Calculated properties

With PBEsol, we obtain for SnGe2HfO8 (Cmm2) a conduction-band effective mass of 0.27 mₑ.

With PBEsol, we obtain for K3NbO8 (I-42m) a conduction-band effective mass of 2.19 mₑ.

With PBE, we obtain for a 2D slab of W2MoS6 a conduction-band effective mass of 0.37 mₑ.

Calculations on YGa2AlN4 (Pm) with PBE yield a conduction-band effective mass of 0.18 mₑ.

Calculations on NaLiTa2O6 (R3) (-3% biaxial strain in the (10-10) plane, other dimensions held) with AM05 (remark: doubtful) yield a conduction-band effective mass of 0.81 mₑ.

Calculations on a 2D slab of plumbous iodide (PbI2) with PW91 yield a conduction-band effective mass of 0.29 mₑ.

Calculations on neodymium oxide bromide (NdOBr) (Cmme) (under uniaxial strain of -0.75% in the [100] direction) with PBEsol (remark: doubtful: the gap is so narrow that the bands may be inverted) yield a conduction-band effective mass of 4.86 mₑ.

Calculations on Sr2TiSnO6 (P4/m) (on the lattice of Sr2HfSnO6) with PW91 yield a conduction-band effective mass of 0.40 mₑ.

Calculations on ZnMn3O7 (R-3) (biaxial ε∥ = +2%, (0001) plane) with PBEsol (remark: doubtful) yield a conduction-band effective mass of 4.47 mₑ.

Calculations on Sr2HfTiO6 (Pmm2) (+1.5% biaxial strain in the (001) plane) with PBE yield a conduction-band effective mass of 1.13 mₑ.

Calculations on InAlO3 (R-3c) with PBEsol yield a conduction-band effective mass of 0.26 mₑ.

Calculations on CaMgCd2Cl8 (P2/m) with PBEsol+D3(BJ) yield a conduction-band effective mass of 0.45 mₑ.

With r2SCAN, we obtain for Ba2Sb2O5 (P21/c) a conduction-band effective mass of 0.57 mₑ.

Calculations on YSc2In2N5 (Imm2) with PBE yield a conduction-band effective mass of 0.85 mₑ.

With LDA, we obtain for GeBiInS4 (R3m) (remark: doubtful: the gap is so narrow that the bands may be inverted) a conduction-band effective mass of 0.29 mₑ.

With PBEsol, we obtain for CaZn3O4 (I-42m) a conduction-band effective mass of 0.26 mₑ.

With PBE, we obtain for LiHNb2O6 (R3) (at 1.5 GPa) (remark: doubtful: the k-points may have missed a band edge, or a crossing of bands) a conduction-band effective mass of 1.77 mₑ.

Calculations on Hf3SnO8 (C222) (fixed Hf3TiO8 cell) with PBEsol yield a conduction-band effective mass of 0.74 mₑ.

With PBEsol, we obtain for KCs3BrICl2 (P4/mmm) (applied [001]–[100] shear of +1.5%) a conduction-band effective mass of 0.40 mₑ.

With PBE, we obtain for a sheet of ZnHgBr4 (+3.6% biaxial strain in its plane) a conduction-band effective mass of 0.41 mₑ.

Calculations on K2PbBr6 (P4/mnc) with PBE yield a conduction-band effective mass of 0.43 mₑ.

Calculations on LaZrNO2 (Pmma) with r2SCAN yield a conduction-band effective mass of 0.55 mₑ.

With TPSS, we obtain for PbAl2TiO6 (R32) a conduction-band effective mass of 1.78 mₑ.

Calculations on Y3Sc2InN6 (Cm) (applied [100]–[010] shear of +4.5%) with PBEsol (remark: doubtful) yield a conduction-band effective mass of 0.33 mₑ.